Pt2NiAl3 [R3m] by PBEsol -> K_0 146 GPa